Task: estimate the r²SCAN result for HfN in Fm-3m, cubic (remark: not checked against measurements).
Answer: bulk ballistic conductance per area at 300 K (along [1-10]) 1.15 ×10¹⁵ S/m²

Q: What does PBEsol on rescaled r2SCAN geometries give for TaC in Fm-3m (remark: not checked against measurements)?
A: The bulk ballistic conductance per area at 300 K (along [110]) is 1.08 ×10¹⁵ S/m².

Q: What does RPBE on rescaled r2SCAN geometries give for Al₃Zr in I4/mmm, tetragonal (D0₂₃ structure) (remark: not checked against measurements)?
A: The bulk ballistic conductance per area at 300 K (along [110]) is 0.422 ×10¹⁵ S/m².